ωB97M-V//ωB97X-D3(BJ) run on gaseous AsHBr2, name: dibromoarsine finished: As 4p character of the excess-electron orbital in the relaxed anion = 75 %, Br 4p character of the excess-electron orbital in the relaxed anion = 24 %, r.m.s. radius of the attached electron's orbital in the geometry-optimised anion = 1.9 Å
ωB97M-V//ωB97X-D3(BJ) run on gaseous AsF2, name: arsenic difluoride finished: As 4p character of the excess-electron orbital in the relaxed anion = 88 %, F 2p character of the excess-electron orbital in the relaxed anion = 10 %, r.m.s. radius of the attached electron's orbital in the geometry-optimised anion = 1.7 Å